Computed values

r²SCAN on HSE06 geometries predicts that the Ga–vacancy complex (Ga_As–V_As) in GaAs (charge +2, spin 1/2, about Cs symmetry, nucleus: As with 4 Ga at 2.39 to 2.47 Å, 3.98 Å from the atom with the most spin, mean of 2 alike) (remark: probably depends on the cell's size) has a quadrupole coupling eQVzz/h of ⁷⁵As of 38.0 MHz and a net spin on the atom (in its Voronoi cell) of 0.014 electrons.